When the reaction O-H* + MoCp2H2 → O-MoH(C5H5)2* + H2 (MoCp2H2 = bis(cyclopentadienyl)dihydridomolybdenum) at a full inhibitor layer of bis(dimethylamino)dimethylsilane (bound by SiMe2(NMe2)2 + H* → SiC4H12N* + C2H7N; 2.1 per nm²), less one molecule per cell, on a-SiO2 (4.1 OH/nm²) (1.45 nm² cell) is calculated with optB88-vdW//r²SCAN+rVV10 (remark: not checked against measurements; a spectator ligand has slipped on or left its metal; includes a rearrangement of the surface; one patch of a glass that a learned potential made; the reference layer relaxed to a lower form; the slab has a lower form), the energy of the transition state with respect to the separated reactants is 1.55 eV, the reaction barrier from the adsorbed state is 2.57 eV and the ETS(inhibited) − ETS(uninhibited), each at its best site is 1.72 eV.